Computed values

Formula; System; Functional; Remark; Result
solid Zr(thd)3(NO3); hypothetical molecular crystal isostructural with the Hf analogue, space group P-1, 2 f.u. per primitive cell, ordered approximation to a disordered crystal; r2SCAN+rVV10//rev-vdW-DF2; the same calculation in rev-vdW-DF2 missed its lab check on differences between like compounds; "static sublimation energy (no vibrations) 176.4 kJ/mol; sublimation enthalpy at 298 K (estimated as the static energy minus 2RT) 171.5 kJ/mol"
solid In(iPr-guan)2(NMe2); hypothetical molecular crystal built by substitution into the Ga analogue's structure, P21/c, 4 f.u. per primitive cell; PBE0-D4//rev-vdW-DF2; the same calculation in rev-vdW-DF2 missed its lab check on differences between like compounds; "static sublimation energy (no vibrations) 108.6 kJ/mol; sublimation enthalpy at 298 K (estimated as the static energy minus 2RT) 103.7 kJ/mol; D4 dispersion part of the static sublimation energy 130.0 kJ/mol"
solid Er(phen)(acac)3; 4 formula units per primitive cell of the P21/c molecular crystal; PBE0-D4//rev-vdW-DF2; the same calculation in rev-vdW-DF2 missed its lab check on differences between like compounds; "static sublimation energy (no vibrations) 181.1 kJ/mol; sublimation enthalpy at 298 K (estimated as the static energy minus 2RT) 176.1 kJ/mol; D4 dispersion part of the static sublimation energy 171.9 kJ/mol"
solid Ti(C14H18)(Me)2 (C14H18 has SMILES CC1=C(C)C2=C(C)C(C)=C(C)C2=C1C); 4 formula units per primitive cell of the P21/c molecular crystal; r2SCAN-D4//rev-vdW-DF2; the same calculation in rev-vdW-DF2 missed its lab check on differences between like compounds; "static sublimation energy (no vibrations) 94.2 kJ/mol; sublimation enthalpy at 298 K (estimated as the static energy minus 2RT) 89.2 kJ/mol; D4 dispersion part of the static sublimation energy 60.4 kJ/mol"
sublimation Al2(OtBu)6(s) → Al2(OtBu)6(g); molecular crystal, space group P-1, 1 formula unit per primitive cell, hypothetical packing copied from the In analogue, an ordered model of a disordered crystal; r2SCAN+rVV10//rev-vdW-DF2; the same calculation in rev-vdW-DF2 missed its lab check on differences between like compounds; "static sublimation energy (no vibrations) 138.7 kJ/mol; sublimation enthalpy at 298 K 135.6 kJ/mol"
solid Mo(C5H5)(allyl)(CO)2; hypothetical molecular crystal isostructural with the Cr analogue, space group P21/c, 8 f.u. per primitive cell, ordered approximation to a disordered crystal; rev-vdW-DF2; "this method missed its lab check on differences between like compounds; this functional's sublimation energies depend on the pseudopotentials"; "static sublimation energy (no vibrations) 95.2 kJ/mol; sublimation enthalpy at 298 K (estimated as the static energy minus 2RT) 90.2 kJ/mol; energy to separate the crystal into unrelaxed molecules 98.4 kJ/mol; energy change of a free molecule on relaxing from its shape in the crystal -3.2 kJ/mol"
Fe(CO)5 crystal; 2 formula units per primitive cell of the C2/c molecular crystal; r2SCAN-D4//rev-vdW-DF2; the same calculation in rev-vdW-DF2 missed its lab check on differences between like compounds; "static sublimation energy (no vibrations) 58.7 kJ/mol; sublimation enthalpy at 298 K 53.8 kJ/mol; D4 dispersion part of the static sublimation energy 35.9 kJ/mol"
sublimation 1/2 Zn2(C14H25N2Si)2(Me)2(s) → ZnC15H28N2Si(g) (C14H25N2Si has SMILES CC(C)C(C)(C)[Si](C)(C)[N-]Cc1ccccn1); 2 formula units per primitive cell of the P21/c molecular crystal; r2SCAN-D4//rev-vdW-DF2; the same calculation in rev-vdW-DF2 missed its lab check on differences between like compounds; "static sublimation energy (no vibrations) 140.8 kJ/mol; sublimation enthalpy at 298 K (estimated as the static energy minus 2RT) 135.8 kJ/mol"
solid Hf(thd)3(NO3); molecular crystal, space group P-1, 2 formula units per primitive cell, an ordered model of a disordered crystal; rev-vdW-DF2; "this method missed its lab check on differences between like compounds; this functional's sublimation energies depend on the pseudopotentials"; "static sublimation energy (no vibrations) 173.8 kJ/mol; sublimation enthalpy at 298 K (estimated as the static energy minus 2RT) 168.9 kJ/mol; energy to separate the crystal into unrelaxed molecules 185.9 kJ/mol; energy change of a free molecule on relaxing from its shape in the crystal -12.1 kJ/mol"
solid Ta(NtBu)(NMe2)3; hypothetical molecular crystal isostructural with the Nb analogue, space group R-3, 2 f.u. per primitive cell, ordered approximation to a disordered crystal; r2SCAN-D4//rev-vdW-DF2; the same calculation in rev-vdW-DF2 missed its lab check on differences between like compounds; "static sublimation energy (no vibrations) 91.5 kJ/mol; sublimation enthalpy at 298 K 86.8 kJ/mol; D4 dispersion part of the static sublimation energy 57.9 kJ/mol"
solid Zr(C13H14)(OMe)(Me) (C13H14 has SMILES CC(C)(c1ccc[cH-]1)c1ccc[cH-]1); molecular crystal, space group P21/c, 4 formula units per primitive cell; PBE0-D4//rev-vdW-DF2; the same calculation in rev-vdW-DF2 missed its lab check on differences between like compounds; "static sublimation energy (no vibrations) 92.4 kJ/mol; sublimation enthalpy at 298 K (estimated as the static energy minus 2RT) 87.5 kJ/mol; D4 dispersion part of the static sublimation energy 97.6 kJ/mol"
solid In(C9H11F6N2O)(Me)2 (C9H11F6N2O has SMILES CN(C)CCN=C(C=C([O-])C(F)(F)F)C(F)(F)F); molecular crystal, space group P21/c, 4 formula units per primitive cell, an ordered model of a disordered crystal; PBE0-D4//rev-vdW-DF2; the same calculation in rev-vdW-DF2 missed its lab check on differences between like compounds; "static sublimation energy (no vibrations) 96.7 kJ/mol; sublimation enthalpy at 298 K 90.8 kJ/mol; D4 dispersion part of the static sublimation energy 93.6 kJ/mol"
sublimation of crystalline Os3(CO)12 as intact molecules; 4 formula units per primitive cell of the P21/c molecular crystal; r2SCAN+rVV10//rev-vdW-DF2; the same calculation in rev-vdW-DF2 missed its lab check on differences between like compounds; "static sublimation energy (no vibrations) 142.8 kJ/mol; sublimation enthalpy at 298 K 137.1 kJ/mol"
solid Co(C12H20P)(acac) (C12H20P has SMILES CC(C)(C)c1ccc(C(C)(C)C)[p-]1); 2 formula units per primitive cell of the P-1 molecular crystal; rev-vdW-DF2; "this method missed its lab check on differences between like compounds; this functional's sublimation energies depend on the pseudopotentials"; "static sublimation energy (no vibrations) 130.5 kJ/mol; sublimation enthalpy at 298 K (estimated as the static energy minus 2RT) 125.6 kJ/mol; energy to separate the crystal into unrelaxed molecules 133.8 kJ/mol; energy change of a free molecule on relaxing from its shape in the crystal -3.3 kJ/mol"
the sublimation Cu3(C5H4F3N2)3(s) → Cu3(C5H4F3N2)3(g) (C5H4F3N2 has SMILES Cc1cc(C(F)(F)F)n[n-]1); molecular crystal, space group Cc, 2 formula units per primitive cell; rev-vdW-DF2; "this method missed its lab check on differences between like compounds; this functional's sublimation energies depend on the pseudopotentials"; "static sublimation energy (no vibrations) 172.2 kJ/mol; sublimation enthalpy at 298 K (estimated as the static energy minus 2RT) 167.2 kJ/mol; energy to separate the crystal into unrelaxed molecules 179.3 kJ/mol; energy change of a free molecule on relaxing from its shape in the crystal -7.1 kJ/mol"
solid Ir(C13H19)(cod) (C13H19 has SMILES C=C(C)[CH-]C1=CCC2CC1C2(C)C); molecular crystal, P21, Z = 4 (primitive cell); PBE0-D4//rev-vdW-DF2; the same calculation in rev-vdW-DF2 missed its lab check on differences between like compounds; "static sublimation energy (no vibrations) 107.1 kJ/mol; sublimation enthalpy at 298 K (estimated as the static energy minus 2RT) 102.1 kJ/mol; D4 dispersion part of the static sublimation energy 127.9 kJ/mol"